Calculated properties

compound	space group	theory	magnetic moment [μ_B/atom]
Ge1 O1 Sc1	P4/nmm	DFT (r2SCAN)	0.00
Mg2 Ni1 O3	P63/mmc	r²SCAN+U	0.00
Au1 Pd1	I41/amd	DFT (r2SCAN)	0.00
Ag1 Mg4 O12 V3	I-42d	DFT (r2SCAN)	0.00
Li2MgMn3GeAs2	P4/nmm	DFT (r2SCAN)	0.00
Ba3 N1 Nb5 O14	P1	r²SCANh	0.00
ilmenite NaSbO3	R-3	DFT (r2SCAN)	0.00
Ca5Pb3Zr8O24	Pmc21	DFT (r2SCAN)	0.00
In1 P1 Ti2	P63/mmc	DFT (r2SCAN)	0.00
Ba2CrOsO6	Fm-3m	DFT (r2SCAN)	0.00
ordered Sn0.5Si0.5	P63mc	hybrid DFT (HSE06)	0.00
F1 Mg1 P1 Sr1	P4/nmm	hybrid DFT (HSE06)	0.00
half-Heusler HfNiSi	-	DFT (r2SCAN)	0.00
Mn1 O6 Sb1 Sr1	P312	DFT (r2SCAN)	0.22
Ca1 Mo1 O6 Sr1 V1	P21	DFT (r2SCAN)	0.03
Ge1 Sb1 Sc2	Cmcm	DFT (r2SCAN)	0.00
K1 N2 W1	P4/nmm	rev-vdW-DF2	0.00
Al1 Ba1 Ge1	P63/mmc	DFT (r2SCAN)	0.00
Co3 Fe4 Ni1	Im-3m	DFT (r2SCAN)	2.29
Al1 Ge3 Li1	Pnma	HSE06+D3	0.00
GdCr2SbO6	Pc	DFT (r2SCAN)	0.70
As3 Bi9 Sb4	R3m	r²SCAN+rVV10	0.00
Cs1 I5 Yb2	Cmcm	hybrid DFT (HSE06)	0.00
Cu1 Fe2 Pt1	P4/mmm	DFT (r2SCAN)	1.62